First-principles data

Compound  System  Theory  Remark  NQCC C_Q for ¹⁷O [MHz]
underdense amorphous InGaZnO4 of density 5.53 g/cm³  O atom (bonded to 3 In at 2.09 to 2.16 Å), no defects, quench #3  LAK on r²SCAN geometries  such values missed their lab check; a learned potential made the glass  2.96